Calculations on a neutral Cs vacancy in Cs2TeCl4Br2 (I4/mmm) (36-atom cell) with DD-PBE0 (remark: doubtful) yield a net spin magnetic moment per cell of 1 μ_B.